Simulation summary

W5Mo4 (I4/mmm), biaxially strained by -3% in the (100) plane / PET-OMAD-S (machine-learned potential) (remark: without LO-TO splitting) / highest Γ-point phonon frequency: 265 cm⁻¹